| Formula | Space group | Method | Result | experimental value |
|---|---|---|---|---|
| orthorhombic KCu3O(SO4)2Cl | Pnma | r2SCAN shifted to the HSE06 gap | a-axis refractive index at 589 nm 1.81; nb(589 nm) 1.74; index of refraction for c-polarized light (589 nm) 1.81 | KCu3O(SO4)2Cl (kamchatkite, Pna21): refractive index = 1.759 (at 589 nm, greatest principal value), refractive index = 1.718 (at 589 nm, middle principal value) |
| monoclinic ordered Sr0.5Ca0.5TiGeO5 | P21 | r2SCAN shifted to the HSE06 gap | index of refraction for 589 nm light polarized perpendicular to the bc-plane 1.96; nb(589 nm) 1.97; index of refraction for c-polarized light (589 nm) 2.13 | - |
| SnSbSe | R-3m | r2SCAN+rVV10 shifted to the HSE06 gap | ordinary refractive index at 589 nm 4.98; index of refraction for c-polarized light (589 nm) 4.05 | - |
| I-AuBr | I41/amd | r2SCAN+rVV10 shifted to the HSE06 gap | ordinary refractive index at 589 nm 2.47; index of refraction for c-polarized light (589 nm) 2.63 | - |
| C13H10N2O2 | P-1 | r2SCAN+rVV10 shifted to the HSE06 gap | principal refractive index at 589 nm (26° from b) 1.51; principal index of refraction at λ = 589 nm with vibration direction 34° from c 1.91; n(589 nm) at 36° from the a axis 2.07 | - |
| monoclinic GdSBr | P21/c | r2SCAN+rVV10 shifted to the HSE06 gap | n(589 nm) at 5° from the a axis 2.25; refractive index at 589 nm approximately along c* 2.37; nb(589 nm) 2.39 | - |
| monoclinic Ca2WO5 | P21/c | r2SCAN shifted to the HSE06 gap | n(589 nm) at 6° from the a axis 2.04; refractive index at 589 nm approximately along c* 2.17; nb(589 nm) 2.20 | - |
| monoclinic Na3V(CO3)(PO4) | P21/m | r2SCAN+U shifted to the HSE06 gap | nb(589 nm) 1.56; refractive index at 589 nm nearly parallel to a* 1.63; principal index of refraction at λ = 589 nm with vibration direction 5° from c 1.65 | - |
| MnTaO4 | C2/m | r2SCAN+U shifted to the HSE06 gap | n(589 nm) at 7° from the a axis 2.01; nb(589 nm) 2.19; refractive index at 589 nm approximately along c* 2.26 | - |
| tetragonal Zr2OsPdSb2 | I-42d | r2SCAN shifted to the HSE06 gap | ordinary refractive index at 589 nm 5.41; index of refraction for c-polarized light (589 nm) 5.34 | - |
| monoclinic KBe2InF8 | C2/m | r2SCAN shifted to the HSE06 gap | nb(589 nm) 1.37; index of refraction for 589 nm light polarized perpendicular to the bc-plane 1.37; index of refraction for c-polarized light (589 nm) 1.38 | - |
| orthorhombic SrInAlS4 | Cmcm | r2SCAN+rVV10 shifted to the HSE06 gap | a-axis refractive index at 589 nm 2.14; nb(589 nm) 2.24; index of refraction for c-polarized light (589 nm) 2.26 | - |
| monoclinic BaLa3Cr3TiO12 | P2/c | r2SCAN+U shifted to the HSE06 gap | n(589 nm) at 42° from the a axis 2.28; principal index of refraction at λ = 589 nm with vibration direction 42° from c 2.30; nb(589 nm) 2.31 | - |
| monoclinic K3Zr(SO4)F5·H2O | P21/c | r2SCAN shifted to the HSE06 gap | principal index of refraction at λ = 589 nm with vibration direction 16° from c 1.49; n(589 nm) at 53° from the a axis 1.50; nb(589 nm) 1.52 | - |
| monoclinic CdSn2O2IBr | Cm | r2SCAN+rVV10 shifted to the HSE06 gap | refractive index at 589 nm normal to the ab plane 2.35; nb(589 nm) 2.50; a-axis refractive index at 589 nm 2.70 | - |
| tetragonal ordered NaIn0.5Ga0.5Te2 | I-4 | r2SCAN+rVV10 shifted to the HSE06 gap | ordinary refractive index at 589 nm 2.81; index of refraction for c-polarized light (589 nm) 2.78 | - |
| rhombohedral Mn2FeNbO6 | R3 | r2SCAN+U shifted to the HSE06 gap | ordinary refractive index at 589 nm 2.52; index of refraction for c-polarized light (589 nm) 2.32 | - |
| orthorhombic Na2Ge2Se5 | Pna21 | r2SCAN+rVV10 shifted to the HSE06 gap | a-axis refractive index at 589 nm 2.62; nb(589 nm) 2.63; index of refraction for c-polarized light (589 nm) 2.78 | - |
| rhombohedral Ra2BiAt | R-3m | r2SCAN shifted to the HSE06 gap + spin-orbit coupling | ordinary refractive index at 589 nm 2.66; index of refraction for c-polarized light (589 nm) 3.17 | - |
| orthorhombic KGdHgS3 | Cmcm | r2SCAN+rVV10 shifted to the HSE06 gap | a-axis refractive index at 589 nm 2.46; nb(589 nm) 2.35; index of refraction for c-polarized light (589 nm) 2.57 | - |
| triclinic C13H11N3O2S | P-1 | r2SCAN+rVV10 shifted to the HSE06 gap | n(589 nm) at 13° from the a axis 1.74; principal index of refraction at λ = 589 nm with vibration direction 16° from c 1.87; principal refractive index at 589 nm (32° from b) 2.00 | - |
| C20H14ClN | P-1 | r2SCAN+rVV10 shifted to the HSE06 gap | principal refractive index at 589 nm (20° from b) 1.63; principal index of refraction at λ = 589 nm with vibration direction 40° from c 2.03; n(589 nm) at 53° from the a axis 2.24 | - |
| trigonal CdZrBr6 | P-31c | r2SCAN+rVV10 shifted to the HSE06 gap | ordinary refractive index at 589 nm 2.18; index of refraction for c-polarized light (589 nm) 2.13 | - |
| triclinic C28H22N2Nd2O18 | P-1 | r2SCAN+rVV10 shifted to the HSE06 gap | principal refractive index at 589 nm (18° from b) 1.66; n(589 nm) at 42° from the a axis 1.82; principal index of refraction at λ = 589 nm with vibration direction 50° from c 2.06 | - |